polar orthorhombic (Pca21) Hf0.5Zr0.5O2 with Gd on 12.5% of the cation sites and compensating vacancies on 3.12% of the O sites, (111) film at -2% biaxial strain, one quasi-random Hf14Zr14Gd4O62 cell by DFT-LDA (remark: not checked against measurements) => lattice parameter a 5.163 angstrom, cell length b 5.018 angstrom, c 5.075 angstrom
bare (111) face of copper, reaction pyridine → C5H4N* + H* (by C-H scission), lateral cell area: 0.88 nm² by rev-vdW-DF2//r2SCAN+rVV10 (remark: r2SCAN+rVV10 missed its lab check on barriers) => E$_{a}$ from the adsorbed state 1.16 eV, saddle-point energy relative to the isolated reactants 0.39 eV
Si(100) slab with Cl surface coverage of 3.4 atoms per square nanometre, built from the bare p(2×2) surface with buckled dimers, lateral cell area of 1.18 nm² by RPBE//r2SCAN+rVV10 (remark: r2SCAN+rVV10 missed its lab check on level shifts) => shift of the vacuum level from the unmodified surface, relative to the potential deep in the slab 0.46 eV
gas-phase reaction Rh(C5Me5)(cod) → Rh(C5Me5) + cod, cod: 1,5-cyclooctadiene by ωB97M-V//PBE0-D3(BJ) (remark: not checked against measurements) => bond dissociation energy at 298 K (as an enthalpy) 356.6 kJ/mol, ΔG (298 K, 1 bar) 292 kJ/mol, ΔG (500 K, 1 bar) 246 kJ/mol, ΔG (700 K, 1 bar) 202 kJ/mol
the gas-phase reaction BCl2(StBu) → BCl2 + StBu by a collision-limit estimate on CCSD(T)//PBE0-D3(BJ) (remark: not checked against measurements) => log10 of an upper bound on the high-pressure rate constant in s⁻¹ at 200 °C -27.2, log10 of an upper bound on the high-pressure rate constant in s⁻¹ at 300 °C -19.0, log10 of an upper bound on the high-pressure rate constant in s⁻¹ at 400 °C -13.3
lone Ag atom on free-standing graphene with a single C vacancy, strained by +2% biaxially by r2SCAN+rVV10 (remark: this method missed its lab check) => maximum binding energy over all sites, relative to the free atom (positive = bound) 2.45 eV, saddle-point energy for permeation relative to the free atom -0.06 eV, energy at the most stable site relative to bulk Ag 0.71 eV, energy relative to bulk Ag at the transition state for passing through 3.10 eV, ΔE at the most stable site, relative to an adatom on the defect-free sheet -2.17 eV, transition-state energy for passing through the sheet, relative to an adatom on the pristine sheet 0.22 eV
HNMe2 adsorbed on GaN(0001), with OH on three in four of the top Ga atoms and H2O on the rest, coverage 0.95 per nm², reacted: C2H8N (with H from the surface, unbound) by r2SCAN+rVV10 (remark: not checked against measurements; the slab has an unscreened polarization field; the surface is metastable, as it has a lower form; other products may be lower) => reactive chemisorption energy, gas-phase reference (negative = exothermic) -1.20 eV
loss of one H atom from adsorbed BH$_{3}$ to the Mo(110) surface, leaving BH$_{2}$* and H* by optB88-vdW//rev-vdW-DF2 (remark: not checked against measurements) => surface reaction energy ΔE, each adsorbate in its own cell -0.17 eV